Simulation summary

monoclinic ditellurium pentoxide (100) on an orthorhombic dicalcium silicide (001) substrate; r2SCAN+rVV10; ideal work of separation: 4.16 J/m2; minimum interfacial distance: 1.67 Å; interface dipole barrier: 4.03 eV
Zr2Si on Ge(001); r2SCAN with HSE06 band edges; n-SBH: 0.50 eV; p-SBH: 0.16 eV
cubic neodymium monoselenide (100) on an indium monoselenide (0001) (P6̄m2) substrate; r2SCAN+rVV10; minimum interfacial distance: 2.87 Å; interface dipole barrier: -2.15 eV
copper(111)/yttrium tantalate (1̄11); r2SCAN+rVV10 (remark: this method failed a lab check: a work of adhesion's change between two substrates); ideal work of separation: 0.79 J/m2; work of adhesion (limited to the metal's work of cohesion): 0.79 J/m2; contact angle (CA): 125 deg
tungsten(110)/baddeleyite-structured zirconia(1̄11); r2SCAN+rVV10; interfacial distance: 1.54 Å
a-Hf₀.₉Mg₀.₁O₁.₆₃N₀.₁₈/4H-SiC insulator-semiconductor interface; r2SCAN with hybrid band edges (remark: a learned potential made the glass; this method failed a lab check: barrier for electrons); conduction band offset (CBO, barrier for electrons): 0.69 eV
Pt3Te4 on Ge(111); r2SCAN with HSE06 band edges (remark: this method failed its lab check); n-SBH: 0.77 eV; p-SBH: -0.12 eV
cubic AuZn(100) on a tetragonal TiAlN₂(001) [rock salt (100)] substrate; r2SCAN+rVV10; ideal work of separation: 2.01 J/m2; minimum interfacial distance: 2.70 Å; work function difference (film minus the substrate): 3.24 eV
TiN(001) on Zr-ended SrZrO3(101) (orthorhombic perovskite structure); r2SCAN+rVV10 with HSE06 band edges; n-SBH: 1.08 eV
fcc rhodium(111) on top of monoclinic vanadium pentoxide (001); r2SCAN+rVV10 with HSE06 band edges (remark: this method failed a lab check: a barrier's change between two metals on one substrate); n-SBH: 0.33 eV; p-SBH: 2.50 eV
MoTe2 on ZrNCl; r2SCAN+rVV10 with HSE06 band edges; conduction-band edge of the top layer above that of the bottom layer: 0.861 eV
film of largely disordered lead on a-HfO₂, interfacial oxygen 2 nm⁻²; DFT-r2SCAN (remark: a learned potential made the glass; this method failed its lab check); effective work function of the metal on the dielectric: 4.533 eV
rhombohedral SnSb₂Te₄(0001) on a mullite-type Bi₂Al₄O₉(010) substrate; r2SCAN+rVV10; ideal work of separation: 0.17 J/m2; minimum interfacial distance: 3.43 Å; interface dipole barrier: 0.10 eV
bcc tungsten(110) on a trigonal Sb₂Te(0001) substrate; r2SCAN+rVV10; ideal work of separation: 2.12 J/m2; minimum interfacial distance: 2.65 Å; work function difference (film minus the substrate): 0.67 eV
PtSi(001)/Si(001) interface with Sn substituted for Si, 0.84×10¹⁴ cm⁻²; DFT-HSE06 (remark: an idealized interface; the same calculation in r2SCAN failed its lab check); segregation energy relative to bulk silicon: -0.84 eV; ΔE_seg (PtSi bulk → interface): -1.02 eV; impurity energy in bulk PtSi relative to bulk silicon: 0.18 eV; Schottky barrier height change for electrons relative to the clean interface: -0.02 eV
Sn(100) on MoN(10−10) (δ-MoN structure); r2SCAN+rVV10; ideal work of separation: 1.14 J/m2; work of adhesion (limited to the metal's work of cohesion): 1.14 J/m2; contact angle (CA): 22 deg; interfacial distance: 2.12 Å